First-principles data

## Mn2CuAuIn8 (P422), uniaxial strain ε = +1% along [110]
GGA-PBE results
electronic density of states near the Fermi level (within about 0.4 eV): 0.547 states/eV per atom
spin polarisation in the vicinity of the Fermi level: 1.75 %
largest atomic spin magnetic moment: 3.392 μB
E_strain: 0.364 meV/atom
uniaxial stress (+ tensile, − compressive): 0.668 GPa